bare Mo(110), N atom (bonded to 2 H and N, and to Mo of the surface; one of 2 alike) of intact adsorbed N2H4, coverage 0.89 per nm² by r2SCAN+rVV10 → bond length d(N-H) 1.02 Å, N–N bond length 1.46 Å, d(N–Mo_surf) 2.29 Å, height along the surface normal, measured from the adsorbate-free slab's topmost heavy atom 2.3 Å
Ru(0001), with a full layer of H in fcc hollows, N atom (in C2H7N, which has no bond to the surface; bonded to H and 2 C) of reacted Sn(NMe2)4 (split into C6H18N3Sn (on Ru) and C2H7N (with H from the slab, with no bond to the surface)), coverage 0.99 per nm² by r2SCAN+rVV10 (remark: other products may be lower) → bond length d(N-H) 1.02 Å, bond length d(N-C) 1.46 Å, height along the surface normal, measured from the adsorbate-free slab's topmost heavy atom 3.3 Å